Simulation summary

When AlCr$_{2}$ (P-3m1) is calculated with r2SCAN+rVV10, the heat of formation is -0.15 eV/atom. When AlCr2 (C11, I4/mmm) is measured, the formation enthalpy is -32.7 kJ/mol.
We ran r2SCAN on NbAs (Pnma) and found that its elastic shear modulus is 77.6 GPa and its Young's modulus is 197 GPa.
We ran r2SCAN on Pd$_{3}$Mn$_{2}$Li (C2/m) and found that its ρ$_{calc}$ is 8.37 g/cm³, its E$_{hull}$ (compound itself excluded from the hull) is 8 meV/atom, its E$_{coh}$ is 3.89 eV/atom and its DOS at the Fermi level is 0.27 per eV per atom.
We ran r2SCAN on Co$_{4}$B$_{2}$H (I-42m) (remark: the magnetic order is undecided) and found that its largest local moment is 1.26 μB, its saturation magnetization is 0.00 T, its unsigned degree of spin polarisation at E$_{F}$ is 0.00 % and its energy advantage of parallel spin alignment over the best alternative arrangement is -2 meV per magnetic atom.
We ran r2SCAN+rVV10 on Ta$_{2}$Cu$_{2}$Se$_{5}$ (P-3m1) and found that its heat of formation is -0.63 eV/atom.
We ran the RPA on two polymorphs on clinopyroxene MgGeO$_{3}$ and found that its RPA correction to the energy difference E − E$_{start}$ is 0.0 meV/atom and its energy above the starting polymorph (RPA) is 0.0 meV/atom.
We ran r2SCAN on MoAu$_{4}$O$_{4}$ (I4/mmm) and found that its calculated band gap E$_{g}$ is 0.00 eV.
When V6InSn (Pmma) is calculated with r2SCAN, the V/N is 15.7 A^3/atom.
We ran HSE06 on BeZnSe$_{2}$ (Pna2$_{1}$) and found that its calculated lowest direct bandgap is 3.64 eV.
We ran r2SCAN on VNbSe$_{8}$ (P422) and found that its bulk modulus B$_{0}$ is 50 GPa.
When a (11-20)-oriented Mo$_{7}$La$_{7}$O$_{30}$ surface (R-3) is calculated with r2SCAN+U, the ionization potential is 5.10 eV.
When Mn$_{4}$SiB$_{2}$ (Cmmm) is calculated with r2SCAN, by a search for non-collinear orders, the net magnetic moment (non-collinear calculation) is 0.00 μB per formula unit.
When a (14-50)-oriented Sn$_{7}$Ni$_{7}$Ta$_{6}$ surface (R3) (non-spin-polarized) is calculated with r2SCAN, the surface energy σ is 1.88 J m-2.
We ran r2SCAN+rVV10 on Ni$_{5}$MgAs$_{4}$ (P4$_{1}$) and found that its ρ$_{calc}$ is 7.24 g/cm³, its E$_{hull}$ (compound itself excluded from the hull) is 130 meV/atom, its E$_{coh}$ is 4.12 eV/atom and its DOS at the Fermi level is 0.41 per eV per atom.
When VMgN$_{2}$ (R-3m) (double counting: fixed, bands: r2scan, kelvin: 600) is calculated with r2SCAN+DMFT at 600 K with a fixed double counting, the share of the density of states projected onto magnetic ions at the poorer gap edge in dynamical mean-field theory (0 if there is no gap or a wide band sets it) is 0.00 %.
We ran r2SCAN on a (10-10)-oriented Ni$_{2}$Li$_{7}$N$_{3}$ surface (P-3m1) and found that its ionization potential is 2.42 eV.